First-principles data

compound & case & method & remark & electronic energy of the reactant complex relative to the separated reactants [kJ/mol] & electronic energy of the first transition state relative to the separated reactants (Si-O forms) [kJ/mol] & electronic energy of the intermediate relative to the separated reactants (adduct) [kJ/mol] & electronic energy of the product complex relative to the separated reactants [kJ/mol] \\
\hline
Si–H oxidation reaction of SiH(OH)$_{2}$-H with the HO$_{2}$⁻ ion in aqueous solution & reactants plus 3 explicit H2O, etchant conc. 1 M, multistep oxidative route & ωB97M-V/SMD//B3LYP-D4 & this method missed its lab check & -68.1 & -42.9 & -67.6 & -525.9 \\